Simulation summary

* AgBSe2 in No. 12: r²SCAN+rVV10 shifted to the HSE06 gap calculated absorption onset energy minus bandgap 0.80 eV, direct absorption onset at α = 10 μm⁻¹ 3.19 eV, direct absorption coefficient at 589 nm 0.020 per μm, theoretical maximum power conversion efficiency of a 0.5 μm thick solar cell from direct absorption 9.3 %
* K2TiSb2S6 in No. 12: r²SCAN+rVV10 shifted to the HSE06 gap calculated absorption onset energy minus bandgap 0.07 eV, direct absorption onset at α = 10 μm⁻¹ 1.26 eV, direct absorption coefficient at 589 nm 26 per μm, theoretical maximum power conversion efficiency of a 0.5 μm thick solar cell from direct absorption 30.7 %
* K2NiPuO6 in I4/mmm: r²SCAN+U shifted to the HSE06 gap calculated absorption onset energy minus bandgap 0.22 eV, direct absorption onset at α = 10 μm⁻¹ 1.33 eV, direct absorption coefficient at 589 nm 19 per μm, theoretical maximum power conversion efficiency of a 0.5 μm thick solar cell from direct absorption 25.8 %
* La5AgTe8 in I-4: r²SCAN+rVV10 shifted to the HSE06 gap calculated absorption onset energy minus bandgap 0.19 eV, direct absorption onset at α = 10 μm⁻¹ 2.09 eV, direct absorption coefficient at 589 nm 11 per μm, theoretical maximum power conversion efficiency of a 0.5 μm thick solar cell from direct absorption 25.9 %
* Sb3SBr7 in No. 8: r²SCAN+rVV10 shifted to the HSE06 gap calculated absorption onset energy minus bandgap 0.33 eV, direct absorption onset at α = 10 μm⁻¹ 3.24 eV, direct absorption coefficient at 589 nm 0.00 per μm, theoretical maximum power conversion efficiency of a 0.5 μm thick solar cell from direct absorption 5.8 %
* Cs2TaBr2Cl4 in No. 139: r²SCAN+rVV10 shifted to the HSE06 gap calculated absorption onset energy minus bandgap 0.41 eV, direct absorption onset at α = 10 μm⁻¹ 1.59 eV, direct absorption coefficient at 589 nm 0.00 per μm, theoretical maximum power conversion efficiency of a 0.5 μm thick solar cell from direct absorption 7.5 %
* Rb2TlNpF8 in No. 119: r²SCAN shifted to the HSE06 gap calculated absorption onset energy minus bandgap 0.03 eV, direct absorption onset at α = 10 μm⁻¹ 3.10 eV, direct absorption coefficient at 589 nm 0.00 per μm, theoretical maximum power conversion efficiency of a 0.5 μm thick solar cell from direct absorption 9.5 %
* Mg14NiAlO16 in Pmmm: r²SCAN+U shifted to the HSE06 gap calculated absorption onset energy minus bandgap 2.28 eV, direct absorption onset at α = 10 μm⁻¹ 6.50 eV, direct absorption coefficient at 589 nm 0.00 per μm, theoretical maximum power conversion efficiency of a 0.5 μm thick solar cell from direct absorption 1.0 %
* Pb2Bi2Te4S in No. 164: r²SCAN+rVV10 shifted to the HSE06 gap calculated absorption onset energy minus bandgap 0.38 eV, direct absorption onset at α = 10 μm⁻¹ 1.65 eV, direct absorption coefficient at 589 nm 53 per μm, theoretical maximum power conversion efficiency of a 0.5 μm thick solar cell from direct absorption 23.8 %
* MgMnMo2N4 in No. 13: r²SCAN shifted to the HSE06 gap calculated absorption onset energy minus bandgap 0.45 eV, direct absorption onset at α = 10 μm⁻¹ 2.57 eV, direct absorption coefficient at 589 nm 1.8 per μm, theoretical maximum power conversion efficiency of a 0.5 μm thick solar cell from direct absorption 17.0 %
* Na2PbAt4 in No. 65: r²SCAN shifted to the HSE06 gap + SOC calculated absorption onset energy minus bandgap 0.04 eV, direct absorption onset at α = 10 μm⁻¹ 2.21 eV, direct absorption coefficient at 589 nm 3.3 per μm, theoretical maximum power conversion efficiency of a 0.5 μm thick solar cell from direct absorption 20.1 %
* BaHgOsO6 in No. 5: r²SCAN shifted to the HSE06 gap calculated absorption onset energy minus bandgap 0.07 eV, direct absorption onset at α = 10 μm⁻¹ 2.49 eV, direct absorption coefficient at 589 nm 0.00 per μm, theoretical maximum power conversion efficiency of a 0.5 μm thick solar cell from direct absorption 12.7 %